{"formula": "H at an O vacancy near the interface of SiO2 with Si-strained Si0.75Ge0.25(001)", "case": "0.4 Å into the amorphous SiO2 from interface 1", "xc": "HISS", "remark": "one site in one model; one charge is only metastable; its rebonding leaves an atom further out short of a bond; its depth differs with its charge; the same calculation in HSE06 missed its lab check", "E(0/-1) − EV, with EV of Si0.75Ge0.25 [eV]": 1.28}